formula & space group & functional & result \\
\hline
CaInTe2 & P4/mmm & r2SCAN+rVV10 & band centre from the Fermi level (filled shells, Te 5p) -2.74 eV \\
tetragonal InCu$_2$GeTe$_4$ & I$\bar{4}$2m, tetragonal & r2SCAN+rVV10 & band centre from the Fermi level (filled shells, Ge 4s) -8.49 eV; electrons per atom (filled shells, Ge 4p) 2.2; electrons per atom (filled shells, Te 5s) 1.8; band centre from the Fermi level (filled shells, Te 5s) -12.09 eV; electrons per atom (filled shells, Te 5p) 4.4; band centre from the Fermi level (filled shells, Te 5p) -3.65 eV \\
triclinic In$_2$CuSe$_3$S & P1, triclinic & r2SCAN+rVV10 & band centre from the Fermi level (filled shells, Se 4p) -2.50 eV; electrons per atom (filled shells, S 3p) 4.7; band centre from the Fermi level (filled shells, S 3p) -2.79 eV \\
Y4TeSe3 & P63/mmc & r2SCAN+rVV10 & band centre from the Fermi level (filled shells, Se 4p) -5.34 eV \\
tetragonal AuGe$_4$Te$_5$ & I4/mmm, tetragonal & r2SCAN+rVV10 & band centre from the Fermi level (filled shells, Te 5s) -11.60 eV; electrons per atom (filled shells, Te 5p) 4.1; band centre from the Fermi level (filled shells, Te 5p) -3.32 eV \\
monoclinic BiLa$_4$Te$_2$Se & P2/m, monoclinic & r2SCAN+rVV10 & band centre from the Fermi level (filled shells, Bi 6p) -2.44 eV; electrons per atom (filled shells, Te 5s) 1.6; band centre from the Fermi level (filled shells, Te 5s) -12.14 eV; electrons per atom (filled shells, Te 5p) 4.4; band centre from the Fermi level (filled shells, Te 5p) -3.90 eV; electrons per atom (filled shells, Se 4p) 4.5 \\
monoclinic BiGa$_2$Sr & P2$_1$/m, monoclinic & r2SCAN+rVV10 & band centre from the Fermi level (filled shells, Bi 6p) -1.93 eV \\
monoclinic Mn$_2$Ce$_2$C$_3$ & C2/m, monoclinic & r2SCAN & band centre from the Fermi level (filled shells, C 2p) -3.53 eV \\